DFT results

DD-r2SCAN predicts that the (Mg_Hf–V_O) defect complex in ferroelectric orthorhombic hafnium oxide (most favourable atomic arrangement for each defect charge) (remark: not checked against measurements) has a trace of the relaxation volume tensor for q = -1, EF at the VBM of 0.4 Å^3 and a defect relaxation volume in charge state -1 at EF = E_CBM of -1.4 Å^3.

HSE06 predicts that As on Si's site in α-quartz SiO2 (P3221) (in its lowest form at each charge) (remark: not checked against measurements) has a trace of the relaxation volume tensor for q = +1, EF at the VBM of -9.7 Å^3, a defect relaxation volume in charge state +1 at EF = E_CBM of 7.1 Å^3, a sensitivity of the defect formation energy to biaxial tensile strain in the (001) plane, charge state +1, electron chemical potential at the VBM of 42 meV/%, a rate of change of the formation energy with uniaxial-stress tensile strain along [100], q = +1, Fermi energy at the valence band edge, lowest value over orientations of 15 meV/% and a formation energy change per unit tensile strain under [100] uniaxial stress, highest value over orientations, q = +1, EF at the valence band maximum of 23 meV/%.

r²SCAN predicts that the point defect Hᵢ in cubic Mo₃Al (#223) (another low-energy site, H with 3 Mo and 1 Al neighbors, 1.70 Å from the nearest ideal Mo lattice position) (remark: rough, from a coarse k-mesh) has a defect relaxation volume of 3.2 Å^3.

HSE06 gives the point defect W_Sn in tetragonal rutile tin dioxide (most favourable atomic arrangement for each defect charge) (remark: not checked against measurements) a trace of the relaxation volume tensor for q = +1, EF at the VBM of -3.9 Å^3 and a defect relaxation volume in charge state +1 at EF = E_CBM of 4.9 Å^3.